crystal & case & method & remark & result \\
\hline
amorphous InGaZnO4 (cooled at 3 K/ps) & In atom (bonded to 6 O at 2.07 to 2.29 Å), defect-free, quenched sample 3 & r2SCAN with semicore states & such values missed their lab check, which had only other elements; a learned potential made the glass & quadrupole coupling constant C_Q of ¹¹⁵In 217 MHz \\
amorphous In-Ga-Zn-O (In:Ga:Zn = 2:1:1) & In atom (bonded to 5 O; 2.65 Å from the defect) at interstitial H (charge +1; as a hydroxyl; nearest metals In at 2.6 Å, In at 2.7 Å, In at 2.7 Å, Zn at 2.8 Å and Ga at 3.2 Å) & r2SCAN & such values missed their lab check, which had only other elements; a learned potential made the glass & quadrupole coupling constant C_Q of ¹¹⁵In -104 MHz; η (EFG) 0.82 \\
amorphous In-Ga-Zn-O (In:Ga:Zn = 2:1:2) & In atom (bonded to 6 O; 3.47 Å from the defect) at an O vacancy (charge +2; the missing O was bonded to 1 In and 2 Ga; nearest metals Ga at 2.6 Å, In at 2.7 Å, Ga at 2.8 Å, Zn at 3.3 Å and Ga at 3.3 Å) & HSE06 on r2SCAN geometries & such values missed their lab check, which had only other elements; a learned potential made the glass & quadrupole coupling constant C_Q of ¹¹⁵In -156 MHz \\
amorphous In-Ga-Zn oxide (In:Ga:Zn = 5:1:3) & In atom (bonded to 6 O at 2.13 to 2.47 Å), defect-free, quenched sample 4 & r2SCAN with semicore states & such values missed their lab check, which had only other elements; a learned potential made the glass & quadrupole coupling constant C_Q of ¹¹⁵In 246 MHz \\
amorphous In-Ga-Zn-O (In:Ga:Zn = 5:1:6) & In atom (bonded to 5 O; to 6 O without the defect; 2.34 Å from the defect) at an O vacancy (charge +2; the missing O was bonded to 3 In; nearest metals In at 2.3 Å, In at 2.5 Å, In at 3.0 Å, In at 3.2 Å and In at 3.3 Å) & LAK on r2SCAN geometries & such values missed their lab check, which had only other elements; a learned potential made the glass; includes a lasting rearrangement of the glass; the sign means little, as η is near 1 & quadrupole coupling constant C_Q of ¹¹⁵In -264 MHz \\
amorphous In-Ga-Zn oxide (In:Ga:Zn = 10:1:1) & In atom (with a share of the trapped electrons; neighbours O at 2.15, 2.23 and 2.29 Å; nearest metal Zn at 2.72 Å; 3.75 Å from the defect) at interstitial H (charge -1; as a hydroxyl; nearest metals Zn at 2.5 Å, In at 2.6 Å, In at 2.7 Å, In at 3.4 Å and In at 3.6 Å) & HSE06 on r2SCAN geometries & such values missed their lab check, which had only other elements; a learned potential made the glass; it may ionize in a larger cell; metals trap two of the electrons, and in HSE06 such forms are almost never as stable as charge +1; includes a lasting rearrangement of the glass & quadrupole coupling constant C_Q of ¹¹⁵In -303 MHz; η (EFG) 0.41 \\
In$_2$O$_3$ in the amorphous state & In atom (bonded to 5 O; 2.68 Å from the defect) at interstitial H (charge -1; as a hydroxyl; nearest metals In at 2.7 Å, In at 2.8 Å, In at 2.9 Å, In at 3.0 Å and In at 3.1 Å) & LAK on r2SCAN geometries & such values missed their lab check, which had only other elements; a learned potential made the glass; it may ionize in a larger cell; metals trap two of the electrons, and in HSE06 such forms are almost never as stable as charge +1 & quadrupole coupling constant C_Q of ¹¹⁵In -270 MHz \\